Calculated properties

Task: estimate the rev-vdW-DF2 result for HfCp(NH) adsorbed on Hf/N-terminated HfN(100) (remark: the program warned about an electronic state).
Answer: shortest bond from adsorbate Hf to surface N 2.11 Å, shortest bond from adsorbate Hf to surface Hf 3.07 Å, shortest bond from adsorbate C to surface Hf 2.86 Å, shortest bond from adsorbate N to surface Hf 2.11 Å, longest Hf-C bond length within the adsorbate 2.55 Å and longest C-C bond length within the adsorbate 1.43 Å